| crystal | symmetry | system | functional | remark | result |
|---|---|---|---|---|---|
| hydroxylated monoclinic HfO2(-111), with 2.3 terminal OH and 2.3 bridging OH per nm² | - | band of the C-C stretch of CH bonded to two C and Ru (mixed with the bend of CH bonded to two C and Ru; 3 modes per cell) at the reacting site after the step O-H* + Ru(EtCp)(dmpd) → O-Ru(EtCp)* + Hdmpd (dmpd = 2,4-dimethylpentadienyl), 1.3 nm² cell | r2SCAN+rVV10 | such values missed their lab check in r2SCAN+rVV10; the product may have lower forms | intensity-weighted mean harmonic frequency 1395 cm^-1; vibrational wavenumber in the harmonic approximation with hydrogen exchanged for deuterium 1328 cm^-1 |
| amorphous In-Ga-Zn oxide (In:Ga:Zn = 3:1:2) | - | O atom (bonded to 1 In, 1 Ga and 1 Zn; 2.90 Å from the defect) at an O vacancy with one H 4.4 Å away (charge -1; as H on metal; the missing O was bonded to 3 In; the metals nearest to the vacant site are In at 1.5 Å, In at 2.2 Å, Ga at 2.5 Å, In at 2.7 Å and In at 3.5 Å) | LAK on r2SCAN geometries | such values missed their lab check; a learned potential made the glass; it may ionize in a larger cell; metals trap two of the electrons, and in HSE06 such forms are almost never as stable as charge +1; includes a lasting rearrangement of the glass | C_Q (e²qQ/h) of ¹⁷O 3.44 MHz |
| amorphous phase of In-Ga-Zn-O with 1:3:6 cation stoichiometry | - | O atom (bonded to 1 Ga and 3 Zn; 3.42 Å from the defect) at interstitial H (charge -1; as a hydroxyl; nearest metals Zn at 2.6 Å, Zn at 2.6 Å, Zn at 2.6 Å, Ga at 2.6 Å and Zn at 2.8 Å) | LAK on r2SCAN geometries | such values missed their lab check; a learned potential made the glass; it may ionize in a larger cell; metals trap two of the electrons, and in HSE06 such forms are almost never as stable as charge +1; includes a lasting rearrangement of the glass | C_Q (e²qQ/h) of ¹⁷O -2.85 MHz |
| zinc-blende ZnSe | F-43m | Al on Zn's site next to In on Zn's site, charge 0, Cs symmetry, local vibrational mode: the 3rd highest of 3 | RPBE at r2SCAN's lattice | - | harmonic wavenumber for a supercell of 64 lattice sites with single-k-point sampling 275 cm^-1 |
| the reaction Ru(PhEt)(chd)* → Ru(cyclo[CH2CHCHCHCHCH])(PhEt)* + H* on Ru(10-15) precovered with 1.2 PhEt per nm² | - | 1.69 nm² cell, PhEt: ethylbenzene, chd: 1,3-cyclohexadiene | harmonic transition-state theory on RPBE//rev-vdW-DF2 | may be too fast, as any rise to the separated fragments isn't counted | log₁₀ of the reaction probability per gas-surface collision at 300 °C, without blocking by the layer 0.0 |
| amorphous phase of GeS2 | - | reaction Ge-S + HBr → Ge-Br + H-S of one molecule with one Ge-S bond, one scissile bond of 2.35 Å selected for a low-lying transition state, with 2 S around the target Ge and 2 Ge around the leaving S, whose other bond is at 83° to it | r2SCAN+rVV10 | barely checked against measurements; a learned potential made the glass; probably about 0.2 eV too low, to judge by coupled cluster on molecules; next to no barrier is left with zero-point energy | reaction barrier measured from the molecule's most stable state beside the bond 0.03 eV |
| H interstitial in an amorphous In-Sn mixed oxide (In:Sn = 5:1 by moles of metal) | - | sample #6, 155 atoms | DFT (r2SCAN) | a learned potential made the glass; not checked against measurements | mean energy over all O sites relative to the most stable form found, charge +1 0.90 eV; standard deviation of the O-site energies, all sites, +1 charge state 0.39 eV |
| Y(NH2O)(H2O)6²⁺ (aq) | - | dodecahedral, singlet, ligand bound by 1 O on N and 1 amine N; ligand, in any protonation state: hydroxylamine | ωB97M-V/SMD//B3LYP-D4 with 12 explicit outer waters | - | total IAO charge of the explicit outer hydration shell 0.38 e |
| H adatom on CO-precovered, Si-terminated Mo3Si(110) (3.0 CO per nm²) | - | in-plane cell area 1.35 nm² | RPBE//rev-vdW-DF2 | the same calculation in rev-vdW-DF2 missed its lab check on clean surfaces | energy of formation from H2(g) 0.05 eV; shift in adsorption energy vs. the clean surface (positive if weaker) -0.02 eV |
| Cl on O's site in amorphous In-Ga-Zn oxide (In:Ga:Zn = 1:1:2) | - | at an O site originally bonded to Zn at 1.94 Å, Zn at 2.00 Å, In at 2.12 Å, Ga at 2.14 Å, Fermi level at the conduction band minimum, against ½Cl2 and ½O2 | HISS | a learned potential made the glass; not checked against measurements; one site in one model; includes a lasting rearrangement of the glass | defect formation energy, q = +1 1.99 eV |
| HF2⁻ (aq) cleavage of Si-H at an edge SiH-H group of a 10-atom, H-passivated silicon cage representing a (100) surface | - | explicit solvation by 3 further H2O, 1 mol dm⁻³ etchant, by an associative mechanism | ωB97M-V/C-PCM//B3LYP-D4 | this method missed its lab check | per-bond log10 TST rate (rate in s⁻¹) for 1 M etchant at T = 25 °C -4.5 |
| hexagonal AlCV2 | P63/mmc, No. 194 | Mn_Al center | RPBE on r2SCAN geometries | not checked against measurements | solution energy of Mn relative to bulk Mn and bulk Al 0.92 eV |
| Mg at the coincidence interface of Cu(111) with W(110) | - | one solute atom per 1.11 nm², matched at 10:8 surface cells, rotated by 5.3°, W strained by -0.3% and -2.3% | RPBE | not checked against measurements; an idealized interface, with no sites tried inside the W | segregation energy at the preferred site with respect to the substitutional position in bulk Cu (negative = exothermic) -0.16 eV |
| bare rutile GeO2(110) | - | ordered monolayer of the thiol C4H10S (R-SH → RS* + H*, R = butyl, H* on a surface anion), 2.8 molecules per nm², 1 per cell | rev-vdW-DF2 | not checked against measurements; sensitive to the slab's thickness | ΔE_rxn per molecule (vs uncoated surface + gas, negative if favourable) -1.74 eV; monolayer formation energy per unit area from the uncoated surface and the gas (negative if favourable) -4.9 eV/nm² |
| gas-phase dissociative electron attachment e⁻ + Sb(SiMe3)Cl2 → SbCl2⁻ + SiMe3 | - | - | ωB97M-V//ωB97X-D3(BJ) | not checked against measurements; a ground state's spin is unsure | reaction threshold energy from thermochemistry at 0 K 0.72 eV |
| bare GaN(10-10) | - | ordered monolayer of the thiol C6HF5S (R-SH → RS* + H*, R = pentafluorophenyl, H* on a surface anion), 3.04 molecules per nm², 1 per cell | BEEF-vdW on rev-vdW-DF2 geometries | this kind of calculation missed its lab check; such changes were mostly too negative | surface-dipole contribution to the work function change on coating (vacuum-level step, no band bending) 0.58 eV |
| CC(O)CHC(CF2)O on the θ-CuAl2(101) surface terminated by Al and Cu | - | - | rev-vdW-DF2 | - | minimum adsorbate–surface C–Al distance 2.01 Å; minimum adsorbate–surface O–Al distance 1.78 Å; minimum adsorbate–surface C–Cu distance 2.12 Å; maximum C–C bond distance in the adsorbate 1.46 Å; longest carbon-oxygen bond length in the adsorbate 1.36 Å; longest carbon-fluorine bond length in the adsorbate 1.38 Å |
| F-terminated m-ZrO2(-111) (18.0 F nm⁻²) | - | reaction Zr(NH2)4* → Zr vacancy + Zr(NH2)4(g) at a top Zr atom (originally bonded to 6 F; already out on the surface, 6.4 Å from its lattice site), rebuilt surface, 1.33 nm² simulation cell | RPBE//r2SCAN+rVV10 | not checked against measurements; a state may be metastable; includes a rearrangement of the surface; the surface has many rebuilt forms, and lower ones may exist; the surface is metastable, as it has a lower form | E_des of the etch product 1.37 eV |
| an O vacancy near the interface of nitrided SiO2 on 4H-SiC(11-20) | - | 4.6 Å into the amorphous SiO2 from interface 1, at a site bonded to 2 Si | hybrid DFT (HSE06) | one site in one model; this method missed its lab check | A_iso(29Si) of the atom with the highest spin population, q = +1 -1167.7 MHz |
| an S vacancy near the interface of amorphous Al2O3 on monolayer MoS2 | - | 1.5 Å into the monolayer MoS2 from interface 1, at a site bonded to 3 Mo | HSE06+D3(BJ) | one site in one model; this method missed its lab check | CTL (+1/0) referenced to the VBM of single-layer MoS2 0.11 eV; (+1/0) transition level below the conduction band minimum of monolayer MoS2 2.01 eV; Et − Ev (+1/0), a-Al2O3 0.65 eV; EC − Et (+1/0, a-Al2O3) 4.79 eV |
| amorphous phase of GeSe | - | reaction Ge-Se + H2O → Ge-OH + H-Se of one molecule with one Ge-Se bond, once reacted, at one 2.4-Å bond, selected as giving a low product energy, whose attacked Ge carries 4 Se and whose leaving Se carries 2 Ge set at 94° to the bond | r2SCAN+rVV10 | a learned potential made the glass | distance between the attacked Ge and the leaving Se 4.02 Å; distance between the attacked Ge and the O of the molecule 1.78 Å; distance of the transferred hydrogen atom from the molecule's oxygen atom 3.60 Å; distance between the leaving Se and the transferred H 1.50 Å |
| Si3H8 on EtCp-precovered (1.9 nm⁻²) Co/Si-terminated CoSi(100) | - | in-plane cell area 1.56 nm² | optB88-vdW//rev-vdW-DF2 | the same calculation in rev-vdW-DF2 missed its lab check on clean surfaces; it may split as it lands | adsorption energy (negative values indicate binding) -2.64 eV |
| breaking of the Y-O bond by HF(aq) in yttrium silicate modeled as the cluster Y(OH)2(H2O)-OSi(OH)3 | - | 3 additional explicit water molecules, 1 M etchant, pathway in which the metal first binds the incoming group | r2SCAN-D4/SMD//B3LYP-D4 | this method missed its lab check; the change with temperature is unreliable; the metal has fewer neighbors than in many solids, so may react far more easily than its film; the metal may hold too few waters; ωB97M-V's barriers on metals are below measured ones; forms with a further bridge, which can be much lower, were left out | per-bond log10 TST rate (rate in s⁻¹) for 1 M etchant at T = 80 °C 8.4 |
| C substituting for O, with H added, near the a-SiO2/a-InGaZnO4 interface | - | 4.0 Å from interface 1 on the amorphous InGaZnO4 side | HISS | one site in one model; one charge is only metastable; the passivant doesn't stay bonded at the defect; includes a wider rearrangement of the stack; an unsure charge correction; its depth differs with its charge; the same calculation in HSE06 missed its lab check | Et − Ev (+7/+6), a-InGaZnO4 4.97 eV; Et − Ev (+5/+4), a-InGaZnO4 5.78 eV |
| diamond cubic Si | Fd-3m | B on Si's site next to Te on Si's site, charge 0, spin 1/2, about Cs symmetry, nucleus: B with 3 Si at 2.07 Å and 1 Te at 2.40 Å, part of the defect, 4.24 Å from the atom with the most spin | r2SCAN on HSE06 geometries | the cell is far too small for this state; sensitive to the k-mesh | ¹¹B quadrupolar coupling constant CQ 2.42 MHz; site spin magnetisation (Voronoi-cell integration) 0.050 electrons |
| rhombohedral Bi2Se3 | - | Mg_Bi center | hybrid DFT (HSE06) | - | shortest Mg–Se bond length, q = -1 2.71 Å; Mg off-site displacement, q = -1 0.12 Å |
| gaseous Rh(PH2)(CO)4 | - | - | ωB97X-D3(BJ) | - | electric dipole magnitude 1.68 D |
| wurtzite BeO | P63mc, No. 186 | Ar_i center, using elemental reference phases for the atomic chemical potentials | r2SCAN with HSE06 band edges | a lower state may be missing; not checked against measurements | defect formation energy at mid-gap 12.84 eV; most stable charge state with the Fermi level at midgap 0.00 e |
| NiAl3 | Pnma | cementite-type structure, axes c < a < b, in tension along [010], other stresses relaxed | RPBE | - | true stress in tension at 1% strain 1.35 GPa; true stress in tension at 2.5% strain 3.56 GPa; true stress in tension at 5% strain 6.49 GPa; true stress in tension at 7.5% strain 8.21 GPa; true stress in tension at 10% strain 10.3 GPa |
| NiSi2 | - | loosely packed step along the [11-2] direction on the (111) facet, fluorite type, unreconstructed, terraces terminated by a complete Si-Ni-Si triple layer, single-layer step, from the vicinal (375) surface with 9.5 Å terraces, second-lowest-energy edge termination in PBEsol at mid-range chemical potentials, least-coordinated atom Si with 5 neighbours, stoichiometric, averaged over Ni atoms with 7 neighbours within 2.80 Å | DFT (PBEsol) | - | outward displacement from the bulk position normal to the vicinal surface -0.01 Å; average bond length change relative to bulk -0.2 %; occupied d-band center relative to the Fermi level -3.10 eV |
| a 5-layer stack of H-MoTe2 in AbA BcB CaC BcB AbA stacking | - | sites lettered from the bottom, anions in capitals | HSE06 on r2SCAN+rVV10 geometries | not checked against measurements | avg. ESP at layer 2 atoms minus avg. ESP at layer 1 atoms (bottom-up numbering) -43.6 mV; avg. ESP at layer 3 atoms minus avg. ESP at layer 2 atoms (bottom-up numbering) -50.7 mV; avg. ESP at layer 4 atoms minus avg. ESP at layer 3 atoms (bottom-up numbering) 50.7 mV; avg. ESP at layer 5 atoms minus avg. ESP at layer 4 atoms (bottom-up numbering) 43.6 mV |
| the reaction Al(C2H5)(Cp)* → Al(C2H5)* + (Cp)* on Al/Ru-terminated RuAl(110) | - | - | optB88-vdW//rev-vdW-DF2 | this method puts whole depositions too far uphill; an adsorbate's ring lies on the surface, and has nearly left its metal | reaction energy for separately adsorbed reactants and products -0.28 eV |